crystal; symmetry; theory; formation enthalpy [eV/atom]
Rb4HClBr2; P2/m; r²SCAN; -1.65
In₄Al₂PSb₅; P3m1; GGA-PBEsol; -0.06
Mg₂LaZn₂; I4/mmm; r²SCAN; -0.26
Pt₂ZrS₄Te₂; P3m1; r2SCAN+rVV10; -0.76